DFT results

Ce2FeKO6 (R-3) by DFT (PBEsol) → ⟨d$_{NN}$⟩ (Ce site, 6-fold coordination) 2.267 Å